Formula  Space group  System  Functional  Remark  Result
In2SnBr2I2  C2/m  -  HSE06 hybrid DFT  -  formation energy -0.68 eV/atom
RbAgS3  C2/c  (0 0 1) surface, film thickness 3.5 Å  DFT-LDA  -  ionization energy 4.64 eV
La3YRu4Pb4Si4  Cm  -  HSE06 hybrid DFT  -  density of states within about 0.4 eV of the Fermi level 0.296 states/eV per atom; energy of mixing from LaRuPbSi and YRuPbSi in the P21/m structure 5.260 meV/atom
LaPdCd  P31m  Pd-site Li (next to 3 Cd and 6 La), substituted fraction x = 1/9  PET-OMAD-S (machine-learned potential)  -  substitution energy 1.74 eV
SrTe2  I4/mcm  (100) surface, 10.4 Å film  DFT (PBEsol)  -  ionization energy 4.72 eV
Ru3CoRh2Al6  Cmmm  neutral Al vacancy (14-fold site), 36 atoms per supercell, pure elements as reference  r2SCAN+rVV10  doubtful: it includes the strain energy of another functional's geometry  formation energy 4.55 eV
Al2GeTe  I-42d  (1 1 0) surface, film thickness 14.8 Å  PET-OMat-S (machine-learned potential)  -  surface energy 0.54 J/m2
NbIr  P4/mmm  -  r2SCAN+SOC  -  density of states within about 0.4 eV of the Fermi level 0.823 states/eV per atom